Relaxed structures from a DFT study of Mo on Ti's site in TiO2 (P42/mnm)

They can include metastable forms and reference structures, such as a clean host or a free molecule. Learned potentials proposed many of the starting structures, and made any amorphous part.

A periodic cell (MoO96Ti47, charge -1, net moment 3 μB), relaxed in HSE06:
144
Lattice="0 9.1924 8.8595 9.1924 0 -8.8595 0 9.1924 -8.8595" pbc="T T T"
O 7.78 7.783 -14.759
Ti 9.154 9.18 -14.776
O 8.302 5.495 -13.29
O 5.492 8.306 -13.291
O 8.299 10.09 -13.263
Ti 9.137 4.526 -11.813
O 7.784 7.785 -11.806
Ti 4.542 9.127 -11.814
O 6.006 10.606 -11.808
O 7.789 12.388 -11.808
Ti 6.92 6.95 -10.352
O 8.298 5.49 -10.333
O 5.487 8.3 -10.335
O 3.707 10.087 -10.339
O 8.298 10.09 -10.331
Ti 6.914 11.433 -10.349
O 5.49 12.898 -10.337
O 8.303 14.681 -10.338
O 7.788 3.182 -8.86
O 5.997 6.001 -8.856
O 3.177 7.792 -8.86
O 7.785 7.787 -8.863
Mo 0.001 9.192 -8.859
Ti 4.61 9.252 -8.864
O 5.995 10.596 -8.864
O 7.79 12.391 -8.856
Ti 4.636 13.748 -8.859
Ti 9.149 13.8 -8.852
O 7.742 16.938 -8.853
Ti 6.933 2.342 -7.391
O 5.482 3.708 -7.382
O 3.704 5.485 -7.378
O 8.297 5.489 -7.39
Ti 2.319 6.941 -7.395
Ti 6.848 6.851 -7.396
O 5.487 8.298 -7.386
O 3.705 10.083 -7.382
O 8.295 10.088 -7.387
Ti 2.264 11.46 -7.364
Ti 6.956 11.498 -7.362
O 5.489 12.896 -7.382
O 8.299 14.679 -7.38
Ti 6.83 16.057 -7.408
O 8.257 0.94 -7.276
O 0.935 8.261 -7.273
O 5.98 1.417 -5.888
O 3.19 3.193 -5.905
O 7.777 3.217 -5.893
Ti 4.534 4.576 -5.915
O 1.413 5.982 -5.887
O 6.003 6.003 -5.909
O 3.215 7.779 -5.892
O 7.786 7.785 -5.91
Ti 4.602 9.152 -5.91
Ti 9.137 9.175 -5.89
O 1.413 10.606 -5.905
O 5.998 10.6 -5.911
O 3.197 12.389 -5.896
O 7.781 12.383 -5.912
Ti 4.562 13.784 -5.908
O 5.995 15.189 -5.892
O 8.294 10.086 -4.456
Ti 6.922 16.081 -4.454
Ti 2.315 2.283 -4.406
Ti 6.868 2.307 -4.406
O 5.49 3.705 -4.428
O 3.704 5.489 -4.429
O 8.302 5.495 -4.427
Ti 2.274 6.889 -4.407
Ti 6.93 6.857 -4.444
O 0.898 8.296 -4.403
O 5.492 8.305 -4.427
O 3.698 10.083 -4.433
Ti 2.35 11.468 -4.418
Ti 6.834 11.499 -4.449
O 0.887 12.893 -4.433
O 5.487 12.895 -4.43
O 3.702 14.681 -4.43
O 3.196 3.196 -2.968
Ti 4.631 4.622 -2.957
O 5.997 5.995 -2.963
O 7.778 7.78 -2.955
Ti 0.043 9.235 -2.97
Ti 4.608 9.16 -2.952
O 5.977 10.609 -2.968
O 3.189 12.382 -2.951
O 7.774 12.405 -2.968
O 1.413 15.172 -2.97
O 5.999 15.195 -2.952
O 3.21 16.971 -2.969
O 1.414 6.005 -2.948
O 3.197 7.787 -2.949
O 1.408 10.599 -2.949
Ti 0.017 13.766 -2.949
Ti 4.62 13.855 -2.945
O 8.253 10.127 -1.582
O 0.93 17.449 -1.586
Ti 2.329 2.361 -1.453
O 0.892 3.708 -1.482
O 3.702 5.492 -1.481
Ti 2.311 6.842 -1.488
Ti 6.919 6.934 -1.496
O 0.897 8.3 -1.466
O 5.488 8.305 -1.482
O 3.704 10.088 -1.47
Ti 2.328 11.537 -1.464
Ti 6.867 11.461 -1.466
O 0.895 12.899 -1.474
O 5.483 12.902 -1.477
O 3.706 14.68 -1.48
Ti 2.26 16.075 -1.464
O 1.447 1.451 -0.006
O 3.205 3.208 -0.003
Ti 0.009 4.66 -0.002
O 1.405 5.994 -0.005
O 5.984 5.989 0.003
O 3.2 7.789 0.003
Ti 0.038 9.144 -0.001
Ti 4.555 9.215 0.003
O 1.405 10.601 0.003
O 6.008 10.595 0.001
O 3.191 12.388 -0.004
Ti 4.602 13.773 -0.002
O 1.398 15.206 0.001
O 0.889 3.706 1.481
O 3.703 5.492 1.482
Ti 2.352 6.92 1.494
O 0.895 8.296 1.465
O 5.485 8.302 1.484
O 3.703 10.089 1.473
Ti 2.238 11.458 1.492
O 0.893 12.898 1.477
O 1.406 5.999 2.949
O 3.188 7.783 2.948
O 1.406 10.6 2.946
Ti 0.018 4.563 2.953
Ti 4.657 9.23 2.959
Ti 0.051 13.82 2.959
Ti 2.255 6.894 4.409
O 0.894 8.295 4.404
O 3.697 10.082 4.432
O 0.885 12.891 4.432
Ti 0.023 9.239 5.914
O 1.41 10.606 5.901

A periodic cell (MoO96Ti47, net moment 2 μB), relaxed in HSE06:
144
Lattice="0 9.1924 8.8595 9.1924 0 -8.8595 0 9.1924 -8.8595" pbc="T T T"
Ti 9.137 9.166 -14.761
O 7.786 7.788 -14.746
O 8.295 10.084 -13.286
Ti 9.146 4.605 -11.806
O 7.786 7.79 -11.809
Ti 9.162 9.139 -11.812
Ti 4.545 9.207 -11.813
O 5.997 10.601 -11.814
O 7.788 12.387 -11.807
Ti 9.175 13.749 -11.825
O 8.301 5.487 -10.337
Ti 6.836 6.903 -10.337
O 5.485 8.302 -10.335
O 3.701 10.09 -10.336
O 8.297 10.091 -10.338
Ti 6.952 11.483 -10.328
O 5.487 12.906 -10.334
O 8.306 14.678 -10.336
O 7.789 3.187 -8.86
Ti 4.631 4.576 -8.858
O 6.001 6.003 -8.864
O 3.188 7.788 -8.86
O 7.788 7.79 -8.863
Ti 0.05 9.188 -8.854
Ti 4.623 9.244 -8.861
O 5.998 10.598 -8.862
O 7.781 12.384 -8.858
O 5.959 15.156 -8.763
O 7.795 16.99 -8.827
O 8.3 0.896 -7.376
Ti 6.943 2.325 -7.374
O 5.492 3.706 -7.387
O 3.705 5.493 -7.384
O 8.303 5.493 -7.386
Ti 2.338 6.919 -7.379
Ti 6.94 6.917 -7.396
O 0.894 8.302 -7.381
O 5.49 8.305 -7.386
O 3.702 10.088 -7.385
O 8.307 10.09 -7.387
Ti 2.327 11.484 -7.377
Ti 6.872 11.558 -7.383
O 5.475 12.877 -7.37
O 8.306 14.686 -7.382
Ti 6.894 16.049 -7.376
O 6.001 1.407 -5.902
O 3.19 3.191 -5.909
O 7.787 3.194 -5.91
Ti 4.634 4.664 -5.907
O 1.404 6.004 -5.904
O 6.002 6.002 -5.926
O 3.192 7.788 -5.911
O 7.791 7.792 -5.922
Ti 4.615 9.145 -5.907
O 1.406 10.597 -5.903
O 6.002 10.593 -5.902
O 3.185 12.378 -5.902
O 7.782 12.395 -5.913
Ti 4.539 13.8 -5.893
Ti 9.173 13.754 -5.898
O 5.995 15.19 -5.891
O 3.7 0.894 -4.428
Ti 2.293 2.316 -4.438
Ti 6.838 2.253 -4.429
O 5.487 3.703 -4.431
O 3.701 5.489 -4.435
O 8.296 5.484 -4.429
Ti 2.242 6.841 -4.434
Ti 6.944 6.906 -4.439
O 0.889 8.296 -4.424
O 5.48 8.298 -4.433
O 3.697 10.082 -4.429
O 8.309 10.108 -4.445
Ti 2.264 11.432 -4.441
Ti 6.844 11.443 -4.425
O 0.888 12.892 -4.431
O 5.48 12.89 -4.425
O 3.697 14.673 -4.427
O 8.294 14.677 -4.426
Ti 6.853 16.064 -4.419
O 5.482 17.49 -4.428
O 3.189 3.195 -2.953
Ti 4.59 4.566 -2.956
O 1.405 6 -2.955
O 5.992 5.995 -2.985
O 7.826 7.831 -3.047
Ti 4.548 9.186 -2.963
O 6.003 10.597 -2.957
Ti 4.551 13.72 -2.967
O 1.403 15.197 -2.956
O 3.194 7.789 -2.948
O 1.403 10.597 -2.95
O 3.19 12.383 -2.95
O 7.787 12.385 -2.948
O 6.001 15.198 -2.948
O 3.189 16.983 -2.948
Ti 2.264 2.323 -1.477
O 0.894 3.705 -1.476
O 3.707 5.493 -1.474
Ti 2.328 6.921 -1.474
Mo 6.891 6.895 -1.478
O 0.896 8.299 -1.478
O 5.484 8.309 -1.475
O 3.7 10.087 -1.477
O 8.298 10.085 -1.478
Ti 2.27 11.467 -1.473
Ti 6.938 11.497 -1.477
O 0.893 12.894 -1.476
O 5.489 12.894 -1.473
O 3.7 14.683 -1.474
Ti 2.36 16.065 -1.481
O 0.885 17.496 -1.477
O 1.403 1.407 -0.001
O 3.182 3.188 0.003
Ti 4.596 4.59 -0.015
Ti 0.042 4.651 -0.001
O 1.403 6.001 -0.002
O 3.19 7.783 0.002
Ti 0.023 9.196 0.021
Ti 4.641 9.258 0.014
O 1.406 10.6 -0.004
O 6.001 10.595 -0.001
O 3.194 12.386 0
Ti 0.067 13.82 0.014
O 1.403 15.192 -0.001
O 0.892 3.707 1.479
O 3.68 5.48 1.494
Ti 2.33 6.924 1.478
O 0.898 8.308 1.471
O 5.49 8.31 1.48
O 3.706 10.092 1.477
Ti 2.356 11.52 1.483
O 0.895 12.899 1.479
Ti 0.01 4.574 2.943
O 3.196 7.788 2.948
Ti 0.003 9.264 2.945
O 1.409 10.605 2.95
O 1.394 6.007 2.959
Ti 4.6 9.153 2.956
Ti 2.214 6.891 4.435
O 0.911 8.314 4.419
O 0.891 12.896 4.427
Ti 0.015 9.195 5.918
O 1.409 10.608 5.906

A periodic cell (MoO96Ti47, charge +1, net moment 1 μB), relaxed in HSE06:
144
Lattice="0 9.1924 8.8595 9.1924 0 -8.8595 0 9.1924 -8.8595" pbc="T T T"
O 7.789 7.786 -14.759
O 8.297 5.49 -13.284
O 5.487 8.298 -13.283
O 8.301 10.089 -13.287
Ti 6.918 11.438 -13.298
O 7.786 7.79 -11.813
Ti 9.19 9.151 -11.806
Ti 4.607 9.262 -11.817
O 6.001 10.601 -11.815
O 7.798 12.397 -11.805
O 8.307 5.489 -10.337
Ti 6.828 6.926 -10.335
O 5.487 8.304 -10.337
O 3.701 10.094 -10.337
O 8.305 10.09 -10.335
Ti 6.929 11.556 -10.329
O 5.493 12.905 -10.339
O 8.256 14.734 -10.337
Ti 9.18 0.071 -8.854
O 7.787 3.196 -8.863
Ti 4.56 4.638 -8.862
Ti 9.181 4.615 -8.886
O 5.999 6.007 -8.862
O 3.186 7.792 -8.866
O 7.784 7.791 -8.86
Ti 4.549 9.21 -8.855
Ti 9.176 9.248 -8.857
O 6.001 10.606 -8.859
O 7.795 12.399 -8.871
O 5.985 15.197 -8.838
O 7.785 16.997 -8.833
O 8.303 0.899 -7.379
Ti 6.845 2.264 -7.382
O 5.49 3.702 -7.381
O 3.7 5.487 -7.387
O 8.296 5.491 -7.388
Ti 2.236 6.858 -7.383
Ti 6.9 6.949 -7.411
O 0.891 8.299 -7.38
O 5.488 8.3 -7.389
O 3.705 10.08 -7.385
O 8.303 10.09 -7.387
Ti 6.829 11.447 -7.384
Ti 2.28 11.54 -7.362
O 5.488 12.897 -7.38
O 8.305 14.672 -7.383
Ti 6.937 16.068 -7.346
O 6.009 1.409 -5.902
O 3.195 3.181 -5.907
O 7.79 3.197 -5.904
Ti 4.657 4.601 -5.912
Ti 9.114 4.587 -5.949
O 1.405 6.004 -5.907
O 6.004 5.999 -5.913
O 3.195 7.788 -5.908
O 7.789 7.785 -5.916
Ti 4.566 9.141 -5.922
Ti 0.022 9.157 -5.9
O 1.415 10.593 -5.904
O 6.004 10.598 -5.911
O 3.195 12.374 -5.906
O 7.791 12.389 -5.902
Ti 4.628 13.763 -5.904
Ti 9.114 13.781 -5.865
O 6.003 15.192 -5.896
Ti 6.931 6.872 -4.464
O 3.707 0.89 -4.428
O 0.895 3.705 -4.429
O 5.489 3.707 -4.43
O 3.7 5.487 -4.435
O 8.308 5.482 -4.428
Ti 2.344 6.852 -4.433
O 0.893 8.302 -4.429
O 5.496 8.297 -4.437
O 3.712 10.075 -4.426
O 8.305 10.093 -4.435
Ti 2.34 11.407 -4.433
Ti 6.944 11.456 -4.43
O 0.905 12.884 -4.442
O 5.486 12.895 -4.429
O 3.697 14.677 -4.428
Ti 2.319 16.036 -4.418
Ti 6.85 16.096 -4.402
O 3.189 3.192 -2.953
Ti 4.588 4.55 -2.955
O 1.405 6.002 -2.958
O 5.986 6.005 -2.976
O 3.202 7.783 -2.953
O 7.786 7.806 -2.978
Ti 4.687 9.198 -2.965
O 1.416 10.594 -2.953
O 6.006 10.586 -2.956
O 3.198 12.375 -2.953
O 7.786 12.381 -2.953
Ti 0.119 13.694 -3.031
Ti 4.576 13.734 -2.953
O 1.397 15.186 -2.951
O 6.001 15.199 -2.952
Ti 0.042 4.664 -2.934
O 3.184 16.976 -2.95
Ti 2.278 2.305 -1.474
O 0.896 3.708 -1.476
O 3.703 5.49 -1.475
Mo 6.984 6.798 -1.476
Ti 2.346 6.972 -1.474
O 0.898 8.303 -1.48
O 5.516 8.283 -1.475
O 3.717 10.075 -1.478
O 8.303 10.09 -1.475
Ti 2.353 11.404 -1.476
Ti 6.925 11.563 -1.48
O 0.889 12.905 -1.476
O 5.491 12.896 -1.479
O 3.701 14.678 -1.474
Ti 2.312 16.14 -1.486
O 0.886 17.491 -1.479
O 1.406 1.411 -0.004
O 3.187 3.192 0
Ti 4.538 4.618 0
O 1.402 6.004 0.005
O 3.201 7.788 -0.003
Ti 4.655 9.158 0.015
O 1.414 10.594 -0.002
O 6.003 10.589 0.005
O 3.197 12.376 0.002
O 1.392 15.188 0.002
Ti 0.108 13.681 0.075
O 0.891 3.703 1.476
O 3.696 5.485 1.48
Ti 2.242 6.848 1.475
O 0.895 8.301 1.478
O 5.491 8.294 1.483
O 3.714 10.077 1.475
Ti 2.39 11.458 1.479
O 0.904 12.883 1.489
O 1.403 6.002 2.951
O 3.194 7.788 2.96
Ti 4.542 9.125 2.972
Ti 0.052 9.184 2.951
O 1.415 10.593 2.954
O 0.89 8.301 4.429
Ti 2.271 11.528 4.41
Ti 0.037 9.202 5.91
O 1.406 10.602 5.909

A periodic cell (MoO96Ti47, charge +2), relaxed in HSE06:
144
Lattice="0 9.1924 8.8595 9.1924 0 -8.8595 0 9.1924 -8.8595" pbc="T T T"
O 7.797 7.794 -14.764
O 8.306 10.088 -13.287
Ti 6.854 11.44 -13.287
Ti 6.854 6.904 -13.225
O 7.78 7.789 -11.818
Ti 4.558 9.239 -11.824
Ti 9.179 9.221 -11.806
O 5.997 10.598 -11.818
O 7.794 12.397 -11.799
O 8.309 5.492 -10.336
Ti 6.833 6.976 -10.337
O 5.492 8.304 -10.336
O 3.684 10.085 -10.335
O 8.305 10.084 -10.337
Ti 6.926 11.562 -10.335
O 5.47 12.882 -10.335
O 8.264 14.717 -10.335
O 7.786 3.194 -8.858
O 6.001 6.009 -8.859
O 3.19 7.785 -8.86
O 7.781 7.789 -8.854
O 5.997 10.597 -8.854
O 7.795 12.396 -8.872
Ti 4.473 13.653 -8.856
Ti 4.57 9.25 -8.847
O 8.296 0.888 -7.382
Ti 6.916 2.241 -7.381
O 5.492 3.712 -7.375
O 3.708 5.489 -7.373
O 8.288 5.493 -7.385
Ti 2.313 6.812 -7.389
Ti 6.853 6.905 -7.447
O 0.879 8.295 -7.386
O 5.488 8.293 -7.384
O 3.704 10.075 -7.38
O 8.305 10.089 -7.383
Ti 6.876 11.436 -7.38
O 5.486 12.906 -7.397
O 8.303 14.686 -7.394
Ti 2.236 11.548 -7.331
Ti 6.984 16.159 -7.291
O 6.006 1.408 -5.9
O 3.193 3.181 -5.901
O 7.789 3.199 -5.905
Ti 4.67 4.619 -5.9
Ti 9.091 4.59 -5.929
O 1.406 6.001 -5.902
O 6.017 6.012 -5.885
O 3.197 7.787 -5.905
O 7.797 7.794 -5.908
Ti 4.54 9.127 -5.929
Ti 0.077 9.21 -5.892
O 1.414 10.595 -5.903
O 6.004 10.603 -5.913
O 3.191 12.376 -5.911
O 7.788 12.393 -5.909
Ti 4.653 13.831 -5.917
Ti 9.094 13.783 -5.883
O 6.015 15.207 -5.928
Ti 6.982 6.966 -4.524
O 5.487 3.712 -4.414
O 3.704 5.482 -4.419
O 8.301 5.493 -4.419
Ti 2.267 6.855 -4.427
O 0.895 8.303 -4.431
O 5.51 8.289 -4.422
O 3.713 10.08 -4.429
O 8.297 10.08 -4.43
Ti 2.411 11.471 -4.418
Ti 6.832 11.501 -4.43
O 0.9 12.888 -4.443
O 5.491 12.903 -4.442
O 3.708 14.683 -4.436
O 8.288 14.686 -4.428
O 5.487 17.485 -4.428
O 3.165 3.171 -2.95
Ti 4.45 4.485 -2.959
O 1.399 5.999 -2.961
Ti 4.667 9.185 -2.957
Ti 9.139 9.229 -2.962
O 1.417 10.596 -2.954
O 5.997 10.598 -2.959
O 3.198 12.38 -2.957
O 7.782 12.39 -2.955
Ti 0.111 13.692 -3.026
O 1.399 15.186 -2.954
O 6 15.203 -2.954
O 3.187 16.982 -2.951
Ti 0.003 4.644 -2.928
O 6.006 6.02 -2.872
O 3.2 7.785 -2.949
O 7.776 7.788 -2.906
Ti 4.532 13.819 -2.948
Ti 2.176 2.219 -1.477
O 0.885 3.694 -1.477
O 3.689 5.47 -1.477
Mo 6.9 6.705 -1.478
Ti 2.372 6.959 -1.477
O 0.893 8.303 -1.474
O 5.507 8.292 -1.477
O 3.714 10.079 -1.476
O 8.302 10.094 -1.48
Ti 2.312 11.386 -1.477
Ti 6.951 11.557 -1.475
O 0.896 12.899 -1.477
O 5.49 12.903 -1.474
O 3.708 14.677 -1.478
Ti 2.313 16.157 -1.472
O 0.894 17.494 -1.472
O 6.007 6.022 -0.081
O 1.39 1.396 0.006
O 3.167 3.169 -0.003
Ti 0.011 4.653 -0.023
O 1.4 5.998 0.009
O 3.201 7.784 -0.003
O 7.777 7.788 -0.047
Ti 0.021 9.186 -0.009
Ti 4.674 9.192 0.004
O 1.418 10.596 0.001
O 6.001 10.594 0.005
O 3.201 12.378 0.004
Ti 4.61 13.742 -0.012
O 1.405 15.181 0
Ti 0.014 18.355 0.008
Ti 0.115 13.696 0.073
O 0.89 3.7 1.48
O 3.704 5.483 1.466
Ti 2.287 6.854 1.476
O 0.894 8.304 1.477
O 5.511 8.29 1.47
O 3.714 10.08 1.476
Ti 2.412 11.47 1.464
O 0.902 12.888 1.49
O 1.405 6.004 2.95
Ti 0.053 9.235 2.939
O 1.412 10.596 2.95
O 3.195 7.789 2.95
Ti 4.544 9.128 2.977
Ti 2.229 6.88 4.436
O 0.88 8.293 4.43
O 3.704 10.075 4.427
Ti 2.237 11.548 4.378
O 0.889 12.892 4.427
O 1.391 10.588 5.901

A periodic cell (MoO96Ti47, charge +1, net moment 1 μB), relaxed in HSE06:
144
Lattice="0 9.1924 8.8595 9.1924 0 -8.8595 0 9.1924 -8.8595" pbc="T T T"
O 7.784 7.785 -14.758
Ti 6.88 6.933 -13.262
O 8.298 10.089 -13.286
O 7.78 7.791 -11.814
Ti 4.567 9.231 -11.817
Ti 9.156 9.228 -11.815
O 5.994 10.604 -11.816
O 7.791 12.399 -11.804
O 8.302 5.489 -10.337
Ti 6.817 6.923 -10.339
O 5.482 8.304 -10.338
O 3.696 10.094 -10.336
O 8.3 10.09 -10.339
Ti 6.938 11.55 -10.337
O 5.487 12.904 -10.334
O 8.252 14.735 -10.336
O 7.784 3.19 -8.861
O 5.996 6.006 -8.862
O 3.182 7.786 -8.865
O 7.78 7.79 -8.86
Ti 0.049 9.191 -8.863
Ti 4.58 9.245 -8.854
O 5.997 10.601 -8.858
O 7.794 12.396 -8.87
Ti 4.591 13.739 -8.863
O 7.781 16.997 -8.834
O 8.3 0.899 -7.377
Ti 6.923 2.24 -7.382
O 5.483 3.704 -7.386
O 3.693 5.485 -7.384
O 8.292 5.491 -7.389
Ti 2.299 6.827 -7.391
Ti 6.878 6.934 -7.414
O 0.886 8.301 -7.383
O 5.484 8.299 -7.389
O 3.701 10.081 -7.387
O 8.297 10.09 -7.385
Ti 6.877 11.433 -7.376
Ti 2.274 11.538 -7.364
O 5.484 12.898 -7.385
O 8.303 14.673 -7.386
Ti 6.933 16.069 -7.35
O 6.002 1.408 -5.903
O 3.189 3.18 -5.908
O 7.785 3.197 -5.91
Ti 4.638 4.604 -5.913
Ti 9.105 4.582 -5.949
O 1.4 6.003 -5.906
O 5.998 5.999 -5.915
O 3.19 7.788 -5.912
O 7.783 7.785 -5.916
Ti 4.541 9.122 -5.923
Ti 0.033 9.187 -5.903
O 1.41 10.593 -5.906
O 6.001 10.602 -5.912
O 3.189 12.373 -5.907
O 7.784 12.39 -5.907
Ti 4.625 13.811 -5.905
Ti 9.104 13.772 -5.865
O 5.998 15.192 -5.9
Ti 2.275 2.345 -4.452
Ti 6.934 6.877 -4.468
Ti 6.827 2.272 -4.432
O 5.484 3.705 -4.433
O 3.692 5.485 -4.435
O 8.301 5.481 -4.43
Ti 2.247 6.867 -4.429
O 0.891 8.3 -4.432
O 5.488 8.295 -4.437
O 3.708 10.076 -4.428
O 8.299 10.092 -4.436
Ti 2.369 11.439 -4.435
Ti 6.837 11.49 -4.427
O 0.899 12.884 -4.443
O 5.484 12.894 -4.432
O 3.695 14.677 -4.429
O 8.291 14.683 -4.426
O 5.483 17.491 -4.425
O 3.182 3.191 -2.955
Ti 4.533 4.609 -2.957
O 1.397 6.003 -2.96
O 5.98 6.004 -2.976
O 3.196 7.786 -2.952
O 7.779 7.805 -2.981
Ti 4.663 9.174 -2.967
Ti 9.169 9.26 -2.958
O 1.41 10.594 -2.953
O 5.998 10.589 -2.959
O 3.191 12.376 -2.956
O 7.781 12.387 -2.953
Ti 0.107 13.687 -3.03
Ti 4.536 13.813 -2.957
O 1.387 15.189 -2.955
O 5.995 15.199 -2.952
Ti 0.005 4.635 -2.931
O 3.18 16.983 -2.95
Ti 2.267 2.302 -1.48
O 0.892 3.708 -1.478
O 3.698 5.49 -1.48
Mo 6.976 6.795 -1.478
Ti 2.356 6.97 -1.476
O 0.893 8.302 -1.474
O 5.512 8.283 -1.478
O 3.713 10.074 -1.477
O 8.298 10.089 -1.48
Ti 2.344 11.402 -1.479
Ti 6.935 11.559 -1.473
O 0.884 12.905 -1.478
O 5.487 12.896 -1.474
O 3.696 14.678 -1.48
Ti 2.324 16.133 -1.474
O 0.881 17.491 -1.475
O 1.401 1.409 -0.004
O 3.183 3.191 0
Ti 0.02 4.651 -0.022
O 1.4 6.001 0.005
O 5.98 6.004 0.021
O 3.198 7.784 -0.002
Ti 0.023 9.167 -0.005
Ti 4.672 9.186 0.013
O 1.411 10.593 -0.002
O 6.002 10.586 0.003
O 3.193 12.375 0
Ti 4.606 13.744 -0.003
O 1.393 15.185 -0.001
Ti 0.11 13.69 0.076
O 0.889 3.704 1.475
O 3.693 5.486 1.483
Ti 2.304 6.841 1.48
O 0.889 8.303 1.474
O 5.489 8.296 1.483
O 3.71 10.077 1.472
Ti 2.369 11.438 1.477
O 0.9 12.884 1.488
Ti 0.016 9.205 2.942
O 1.399 6.005 2.951
O 3.189 7.789 2.955
Ti 4.549 9.128 2.969
O 1.409 10.593 2.95
Ti 2.219 6.891 4.436
O 0.886 8.299 4.426
O 3.701 10.081 4.43
O 0.887 12.896 4.429
O 1.4 10.602 5.909

A periodic cell (MoO96Ti47, net moment 2 μB), relaxed in HSE06:
144
Lattice="0 9.1924 8.8595 9.1924 0 -8.8595 0 9.1924 -8.8595" pbc="T T T"
Ti 9.144 9.157 -14.763
O 7.788 7.784 -14.747
O 8.298 10.08 -13.288
Ti 6.87 11.423 -13.294
Ti 9.177 4.636 -11.809
O 7.79 7.785 -11.811
Ti 9.187 9.118 -11.811
Ti 4.573 9.234 -11.82
O 6.002 10.595 -11.816
O 7.794 12.382 -11.808
O 8.306 5.485 -10.34
Ti 6.858 6.883 -10.34
O 5.491 8.299 -10.334
O 3.707 10.087 -10.338
O 8.303 10.086 -10.336
Ti 6.973 11.511 -10.331
O 5.493 12.9 -10.336
O 8.312 14.674 -10.337
Ti 9.18 0.055 -8.858
O 7.791 3.187 -8.863
Ti 4.576 4.639 -8.862
O 6.005 5.998 -8.866
O 3.19 7.788 -8.862
O 7.793 7.784 -8.864
Ti 4.644 9.209 -8.868
O 1.407 10.594 -8.862
O 6.002 10.594 -8.859
O 3.188 12.373 -8.857
O 7.786 12.381 -8.859
O 5.963 15.15 -8.765
O 7.799 16.985 -8.827
O 8.303 0.89 -7.381
Ti 6.854 2.325 -7.382
O 5.495 3.699 -7.386
O 3.709 5.487 -7.388
O 8.305 5.486 -7.386
Ti 2.26 6.926 -7.382
Ti 6.958 6.906 -7.398
O 0.896 8.296 -7.379
O 5.493 8.299 -7.388
O 3.705 10.082 -7.384
O 8.312 10.083 -7.388
Ti 2.342 11.467 -7.377
Ti 6.844 11.52 -7.385
O 5.478 12.87 -7.368
O 8.308 14.68 -7.381
Ti 6.891 16.05 -7.377
O 6.008 1.405 -5.906
O 3.193 3.187 -5.91
O 7.791 3.19 -5.91
Ti 9.162 4.544 -5.919
Ti 4.645 4.66 -5.907
O 1.41 6.002 -5.906
O 6.005 5.998 -5.927
O 3.196 7.784 -5.911
O 7.796 7.786 -5.923
Ti 4.589 9.128 -5.913
O 1.408 10.593 -5.904
O 6.01 10.587 -5.905
O 3.188 12.373 -5.903
O 7.787 12.388 -5.911
Ti 9.14 13.749 -5.905
Ti 4.569 13.77 -5.89
O 5.998 15.186 -5.892
O 3.706 0.888 -4.43
Ti 2.277 2.335 -4.437
O 5.491 3.699 -4.433
O 3.706 5.486 -4.436
O 8.3 5.478 -4.43
Ti 2.281 6.829 -4.435
Ti 6.931 6.922 -4.44
O 0.893 8.293 -4.426
O 5.486 8.294 -4.434
O 3.702 10.078 -4.43
O 8.315 10.102 -4.447
Ti 2.253 11.442 -4.442
Ti 6.896 11.413 -4.43
O 0.892 12.887 -4.432
O 5.482 12.888 -4.427
O 3.698 14.67 -4.429
O 8.299 14.673 -4.427
Ti 6.842 16.077 -4.42
O 5.486 17.485 -4.429
O 3.194 3.19 -2.954
Ti 4.615 4.541 -2.956
O 1.41 5.994 -2.958
O 5.997 5.991 -2.986
O 3.2 7.784 -2.95
O 7.831 7.825 -3.048
Ti 4.574 9.221 -2.967
O 1.407 10.593 -2.951
O 6.006 10.59 -2.96
O 3.193 12.379 -2.951
O 7.791 12.38 -2.951
Ti 4.563 13.71 -2.968
Ti 0.003 13.779 -2.972
O 1.406 15.191 -2.959
O 6.004 15.195 -2.948
O 3.194 16.978 -2.949
Ti 2.283 2.302 -1.477
O 0.9 3.701 -1.477
O 3.713 5.489 -1.474
Ti 2.352 6.944 -1.476
Mo 6.896 6.889 -1.479
O 0.901 8.295 -1.482
O 5.489 8.305 -1.474
O 3.705 10.084 -1.48
O 8.304 10.078 -1.478
Ti 2.278 11.463 -1.474
Ti 6.923 11.557 -1.484
O 0.899 12.891 -1.476
O 5.494 12.89 -1.478
O 3.703 14.68 -1.472
Ti 2.349 16.13 -1.482
O 0.893 17.489 -1.481
Ti 0.051 4.604 -0.002
Ti 4.576 4.608 -0.014
O 1.407 5.996 0
O 3.194 7.78 0
Ti 0.005 9.222 0.018
Ti 4.64 9.23 0.014
O 1.41 10.595 -0.006
O 6.002 10.593 0.001
O 3.196 12.382 -0.001
Ti 0.074 13.798 0.008
O 1.404 15.191 0.002
O 0.893 3.7 1.475
O 3.682 5.472 1.49
Ti 2.292 6.872 1.471
O 0.902 8.301 1.472
O 5.492 8.303 1.477
O 3.707 10.085 1.477
Ti 2.36 11.523 1.482
O 0.898 12.894 1.477
O 3.201 7.781 2.947
Ti 0.044 9.233 2.94
O 1.413 10.599 2.949
O 1.402 6.003 2.956
Ti 4.553 9.132 2.955
Ti 2.251 6.855 4.432
O 0.918 8.308 4.416
O 0.896 12.892 4.426
Ti 0.034 9.178 5.915
O 1.414 10.603 5.905
